| Compound | System | Functional | Remark | Result |
|---|---|---|---|---|
| reaction Si2H6* → 2 SiH3* on Mo/Si-terminated tetragonal MoSi2(110) | - | RPBE//rev-vdW-DF2 | it probably has a faster way to split | apparent activation energy relative to the gas-phase reactant -0.72 eV |
| H at the Σ5 (210)[001] symmetric tilt grain boundary in fcc Cu | one solute atom per 0.86 nm² | GGA-PBEsol | only its sign in r2SCAN was checked against measurements | free-surface minus interface segregation energy per solute atom (Rice-Wang, negative = embrittling), with the most stable site on either fracture surface -0.37 eV |
| Si3Ge:Al (P-4m2, [Al] = 3.8×10²⁰ cm⁻³, 3.12% of Ge sites) | ordered alloy, periodic array of neutral dopants, at the undoped r2SCAN lattice, no spin-orbit coupling | LAK on r2SCAN geometries | the same calculation in HSE06 missed its lab check | m*_opt along c (rigid-band model of the undoped host at the same hole density) 0.338 m0; optical mass for E ⊥ c in the rigid-band model of the undoped crystal at matched hole density 0.341 m0 |
| Y/F co-substituted polar orthorhombic HfO2, Y at 12.5% of the cation sublattice and F at 6.25% of the anion sublattice | stress-free, one quasi-random Hf28Y4O60F4 cell, single domain, axis 1 the long one and 3 along the polarization as counted from fluorite | HSE | not checked against measurements | C11 368 GPa; C22 391 GPa; C33 390 GPa; C23 131 GPa; C13 110 GPa; C12 141 GPa |